DFT results

We ran r2SCAN+rVV10 shifted to the HSE06 gap on monoclinic CsAgPuCl$_{5}$ (C2/c) and found that its refractive index at 589 nm in a direction 18° from the a axis is 1.69, its principal index of refraction at λ = 589 nm with vibration direction 35° from c is 1.72 and its b-axis refractive index at 589 nm is 1.72. When Rb4FeSbCl12 (P4/mmm) is calculated with r2SCAN+U+rVV10, the electron occupation of the 4p subshell per rubidium atom is 6.0, the occupied Rb 4p band center relative to the valence band maximum is -9.06 eV, the electron occupation of the 3d subshell per iron atom is 5.8, the occupied Fe 3d band center relative to the valence band maximum is -5.67 eV, the electron occupation of the 5s subshell per antimony atom is 1.3 and the occupied Sb 5s band center relative to the valence band maximum is -11.41 eV. When C16H11NO2 (P-1) is calculated with r2SCAN+rVV10, the V/N is 9.3 Å³ per atom. When C10H11NO4S (P-1) is calculated with r2SCAN+rVV10, the electron occupation of the 2p subshell per nitrogen atom is 1.9, the occupied N 2p band center relative to the valence band maximum is -8.15 eV, the electron occupation of the 3p subshell per sulfur atom is 4.0 and the occupied S 3p band center relative to the valence band maximum is -1.98 eV. When NaVO(PO4) (P21/c) is calculated with r2SCAN+U, the Na-site V$_{zz}$ is 1.40 ×10²¹ V/m², the Na quadrupolar asymmetry parameter η$_{Q}$ is 0.48, the magnitude of the Na quadrupole coupling constant is 3.53 MHz, the highest pure quadrupole resonance frequency of sodium is 1.83 MHz, the V-site V$_{zz}$ is 1.04 ×10²¹ V/m² and the V quadrupolar asymmetry parameter η$_{Q}$ is 0.68. When monoclinic Sc$_{8}$Co$_{2}$Bi (C2/m) is calculated with r2SCAN, the V/N is 21.9 Å³ per atom. We ran r2SCAN+rVV10 on KCdRuCl6 (P312) and found that its K-site V$_{zz}$ is -1.21 ×10²¹ V/m², its K quadrupolar asymmetry parameter η$_{Q}$ is 0.00, its magnitude of the K quadrupole coupling constant is 1.77 MHz, its highest pure quadrupole resonance frequency of potassium is 0.884 MHz, its Cd-site V$_{zz}$ is 3.34 ×10²¹ V/m² and its Cd quadrupolar asymmetry parameter η$_{Q}$ is 0.00. When hexagonal YRhAg (P6$_{3}$/mmc) is calculated with r2SCAN, the volume-normalised absorption cross-section of a small spherical particle in water over 400–700 nm is 15 μm²/μm³ and the volume-normalised absorption cross-section of a small spherical particle in water over 700–1350 nm is 6.4 μm²/μm³. When hexagonal Sc(BF$_{4}$)$_{3}$ (P6$_{3}$/m) is calculated with r2SCAN, the average Bader volume per Sc atom is 8.0 Å3, the average Bader volume per B atom is 1.0 Å3 and the average Bader volume per F atom is 13.5 Å3. We ran r2SCAN on monoclinic La$_{4}$Ag$_{2}$N (P2$_{1}$/m) and found that its magnetisation μ$_{0M}$ is 0.054 T and its degree of spin polarisation at the Fermi energy is 11 %. We ran r2SCAN on tetragonal Sc$_{5}$Cu$_{3}$ (P4/mmm) and found that its electron occupation of the 3d subshell per scandium atom is 1.9, its centroid of the occupied Sc 3d PDOS (E$_{F}$ = 0) is -1.49 eV, its electron occupation of the 3d subshell per copper atom is 9.7 and its centroid of the occupied Cu 3d PDOS (E$_{F}$ = 0) is -3.39 eV. We ran r2SCAN+rVV10 on tetragonal FrSn$_{2}$Cl$_{5}$ (I4/mcm) and found that its effective mass of electrons in the (001) plane is 0.38 m_e. We ran r2SCAN on tetragonal Sr$_{2}$Cu$_{4}$BiSb$_{3}$ (P$\bar{4}$m2) and found that its Drude plasma energy ħΩ_p is 4.62 eV, its root-mean-square Fermi velocity is 8.04 ×10⁵ m/s, its ρλ is 20.0 ×10⁻¹⁶ Ω m², its smallest intraband plasma frequency is 2.29 eV, its max. plasma freq. is 5.42 eV and its product of resistivity and electron mean free path along the most favourable axis is 15.2 ×10⁻¹⁶ Ω m². When tetragonal SrZnBiF (P4/nmm) is calculated with r2SCAN, the E$_{form}$ is -1.86 eV/atom. We ran r2SCAN on tetragonal ScMg$_{8}$ (I4/mmm) and found that its Sc-site V$_{zz}$ is 0.10 ×10²¹ V/m², its Sc quadrupolar asymmetry parameter η$_{Q}$ is 0.00, its magnitude of the Sc quadrupole coupling constant is 0.518 MHz and its highest pure quadrupole resonance frequency of scandium is 0.111 MHz. We ran r2SCAN+rVV10 on cubic Fr$_{2}$NaLaCl$_{6}$ (Fm$\bar{3}$m) and found that its nearest-neighbour bond length d(Na–Cl) is 2.71 Å, its nearest-neighbour bond length d(La–Cl) is 2.76 Å and its nearest-neighbour bond length d(Fr–Cl) is 3.87 Å. When rhombohedral CaYbPBr (R3m) is calculated with r2SCAN+rVV10, the interband imaginary permittivity ε″ at 0.5 eV is 9.7, the interband imaginary permittivity ε″ at 0.75 eV is 6.0, the interband imaginary permittivity ε″ at 1 eV is 4.7, the interband imaginary permittivity ε″ at 1.25 eV is 3.2, the interband imaginary permittivity ε″ at 1.5 eV is 1.7 and the interband imaginary permittivity ε″ at 2 eV is 1.4. We ran r2SCAN on orthorhombic HfZnSi (Pnma) and found that its nearest-neighbour bond length d(Zn–Si) is 2.45 Å and its nearest-neighbour bond length d(Hf–Si) is 2.74 Å. When NbCu (Cmcm) is calculated with r2SCAN, the reflectivity (450 nm) is 55 %, the reflectivity (550 nm) is 58 %, the reflectivity (633 nm) is 62 % and the reflectivity (650 nm) is 63 %. When orthorhombic Mn$_{5}$Pt$_{6}$Cu (Immm) is calculated with r2SCAN, the Fermi-level density of states g(E$_{F}$) in the presence of SOC is 0.19 per eV per atom and the E$_{coh}$ (SOC) is 4.90 eV/atom. When orthorhombic SrNiGa$_{3}$ (Cmcm) is calculated with r2SCAN, the Sr-4d N(E$_{F}$) per eV per Sr atom is 0.27, the Ni-3d N(E$_{F}$) per eV per Ni atom is 0.42, the Ga-4s N(E$_{F}$) per eV per Ga atom is 0.033 and the Ga-4p N(E$_{F}$) per eV per Ga atom is 0.23. We ran HSE06 on orthorhombic ordered Rb$_{0.75}$Na$_{0.25}$Br (Cmmm) and found that its calculated energy band gap is 5.32 eV. We ran r2SCAN + spin-orbit coupling on monoclinic C$_{10}$H$_{8}$CdCl$_{4}$N$_{2}$ (P2$_{1}$/c) and found that its SOC-induced valence-band spin splitting is 0.00 meV, its α (VB spin splitting) is 0.00 eV Å, its spin-splitting energy ΔE (CB) is 0.00 meV and its spin-splitting parameter α of the conduction band is 0.00 eV Å. We ran r2SCAN on Ba2Pt6ZnP (R-3m) and found that its unscreened Drude ħω_p is 2.78 eV, its minimum unscreened plasma energy over polarizations is 1.53 eV, its lowest plasmon energy is 20.64 eV, its fraction of incident sunlight absorbed by an opaque specimen is 48 %, its T$_{lum}$ (film thickness 10 nm) is 25 % and its bandwidth of hyperbolic dispersion is 0.00 eV. When trigonal LaIn$_{2}$Ge$_{2}$ (P$\bar{3}$m1) is calculated with r2SCAN, the stiffness matrix element C$_{11}$ is 82.1 GPa, the stiffness matrix element C$_{12}$ is 57.1 GPa, the stiffness matrix element C$_{13}$ is 39.8 GPa, the stiffness matrix element C$_{33}$ is 97.2 GPa, the stiffness matrix element C$_{44}$ is 40.7 GPa and the stiffness matrix element C$_{14}$ is 7.4 GPa. When trigonal RbNaSn$_{2}$As$_{2}$ (P3m1) is calculated with r2SCAN+rVV10, the convex hull distance ΔE$_{hull}$ is 3 meV per atom, the energy of cohesion is 2.95 eV/atom, the ρ is 4.60 g/cm3 and the formation enthalpy with spin-orbit coupling is -0.447 eV/atom. When tetragonal Ca$_{2}$NiRh$_{3}$Ge$_{4}$ (P$\bar{4}$m2) is calculated with r2SCAN, the electron occupation of the 3d subshell per nickel atom is 8.9, the centroid of the occupied Ni 3d PDOS (E$_{F}$ = 0) is -2.12 eV, the electron occupation of the 4d subshell per rhodium atom is 8.5, the centroid of the occupied Rh 4d PDOS (E$_{F}$ = 0) is -2.93 eV, the electron occupation of the 4s subshell per germanium atom is 1.5 and the centroid of the occupied Ge 4s PDOS (E$_{F}$ = 0) is -9.24 eV. When orthorhombic Sr$_{2}$Rh$_{2}$Cd (Immm) is calculated with r2SCAN, the Drude plasma energy ħΩ_p is 3.42 eV, the root-mean-square Fermi velocity is 4.38 ×10⁵ m/s, the ρλ is 20.2 ×10⁻¹⁶ Ω m², the smallest intraband plasma frequency is 2.68 eV, the max. plasma freq. is 4.26 eV and the product of resistivity and electron mean free path along the most favourable axis is 13.8 ×10⁻¹⁶ Ω m². We ran r2SCAN+U+rVV10 shifted to the HSE06 gap on Mg2CoI6 (P-31m) and found that its direct absorption onset at α = 1 μm⁻¹ is 3.04 eV, its calculated onset–gap separation (E$_{onset}$ − E$_{gap}$) is 0.10 eV, its direct absorption onset at α = 10 μm⁻¹ is 3.47 eV, its direct absorption coefficient at 589 nm is 0.00 per μm and its ideal solar cell efficiency for a 0.5 μm thick absorber with direct absorption only is 4.2 %. We ran r2SCAN+U on CoGaTeO6 (P42nm) and found that its electron occupation of the 3d subshell per cobalt atom is 7.1, its occupied Co 3d band center relative to the valence band maximum is -2.30 eV, its electron occupation of the 4s subshell per gallium atom is 0.5, its occupied Ga 4s band center relative to the valence band maximum is -6.58 eV, its electron occupation of the 4p subshell per gallium atom is 0.7 and its occupied Ga 4p band center relative to the valence band maximum is -4.60 eV. We ran r2SCAN on cubic Sc$_{12}$Co$_{6}$Ga (Im$\bar{3}$) (remark: metallic, and in good metals electrons carry most of the heat) and found that its Pugh's ratio B/G is 1.87, its v$_{l}$ is 5.39 km s⁻¹, its transverse wave speed c$_{T}$ is 3.01 km s⁻¹, its average sound speed v$_{avg}$ is 3.35 km s⁻¹, its characteristic Debye temperature Θ is 376 K and its glass limit of κ$_{lat}$ is 0.90 W m⁻¹ K⁻¹. When monoclinic CeAu₂Cl₆ (C2/c, no. 15) is calculated with r2SCAN+rVV10, the E$_{form}$ is -1.34 eV/atom.